Simulation summary

Formula	Space group	System	Functional	Remark	Result
tetragonal ZrAlFe$_2$Ir$_2$Ga$_2$	P$\bar{4}$m2, #115	-	MACE-MPA-0 (machine-learned potential)	without LO-TO splitting	highest Γ-point phonon frequency 283 cm-1
orthorhombic Ti$_2$NbCo$_4$Ge$_4$	Immm, #71	-	PBEsol	-	cell volume per atom 13.3 Å³/atom
orthorhombic La$_4$GeZrO$_{10}$	Amm2, #38	at the lattice parameters of La$_4$HfZrO$_{10}$	PBEsol	-	calculated electronic band gap 2.87 eV
PbMg3SrN4	Cm, monoclinic	-	MS-PBEl	doubtful	direction-averaged hole mass m$_h$ (harmonic mean) 1.771 m0